Computed values

Formula	Symmetry	Case	Theory	Calculated bandgap energy [eV]
TaS₂	Fmm2, No. 42	started as Cmm2	rVV10	0.0